Formula, Case, Method, Remark, Shortest distance from the molecule's H to the surface's Ti [Å], Height of the precursor's Mo above the undisturbed layer's top heavy atom [Å], Net Bader charge of the adsorbed molecule [e]
bare TiN(100), "tetrakis(dimethylamido)molybdenum adsorbed on a full inhibitor layer of bis(dimethylamino)dimethylsilane (bound by SiMe2(NMe2)2 → SiC4H12N* + C2H6N*; 1.1 per nm²), 1.78 nm² cell", r2SCAN+rVV10, its electronic state is in doubt, 2.99, 3.0, -0.01